Simulation summary

BLYP predicts that a neutral Na-on-K antisite in KNa2 (P63/mmc) (36-atom cell) has a density of states within about 0.4 eV of the Fermi energy of 0.538 states/eV per atom. optPBE-vdW gives an I_S center (site 2 of 6) in Cd₃Zn₅S₆Te₂ (P3m1) (sublattice concentration 1/18) (remark: doubtful: it includes the strain energy of another functional's geometry) an energy of substitution of 1.3 eV. DFT-PBEsol predicts that Cd₄HgS₃Se₂ (R3m) has a Voigt–Reuss–Hill shear modulus of 16.20 GPa, an E_Hill of 44.42 GPa, an elastic stiffness coefficient c11 of 84.64 GPa, an elastic stiffness coefficient c12 of 46.33 GPa and an elastic stiffness coefficient c13 of 40.98 GPa. GAM gives an As_S center in InGaSSe (C2/m) (sublattice concentration 1/6) (remark: doubtful) a net magnetic moment of the simulation cell (spin only) of 0.333 μB and a maximum site-projected spin moment of 0.084 μB. DFT-r2SCAN gives a neutral V_Nb center in Hf₂NbCr₂C₅ (R3m) (supercell of 40 atoms) a density of states within about 0.4 eV of the Fermi energy of 0.314 states/eV per atom, a spin polarization ratio near the Fermi energy of 23.09 % and a maximum site-projected spin moment of 2.104 μB. DFT-r2SCAN predicts that CrGa₂AlO₆ (R3) has a length of lattice vector a of 4.933 Å and a length of lattice vector c of 13.34 Å. HISS predicts that the RaGaAs (112̄0) surface (P3m1) (6.5 Å thick) (remark: doubtful: it includes the strain energy of another functional's geometry) has a surface formation energy of 0.4 J m-2. DFT-r2SCAN predicts that a neutral V_In center (site 3 of 4) in In₂AlPAs₂ (P3m1) (relative to the pure elements, supercell of 48 atoms) (remark: doubtful) has a formation energy E_f of 3.5 eV. DFT-r2SCAN predicts that the Sc₃PtZn₃Si₂ (101̄0) surface (P6̄2m) (22.5 Å thick) has a surface formation energy of 1.6 J m-2. evGW0@r2SCAN predicts that LiO2Cl (P42/ncm) has a theoretical band gap E_g of 6.7 eV. BLYP gives TiZn₂ Laves phase a density of states within about 0.4 eV of the Fermi energy of 0.733 states/eV per atom, a spin polarization ratio near the Fermi energy of -14.33 % and a maximum site-projected spin moment of 1.041 μB. DFT-r2SCAN predicts that the Pt₅Cu₄ (100) surface (I4/mmm) (8.1 Å thick) has a vacuum work function of 4.9 eV.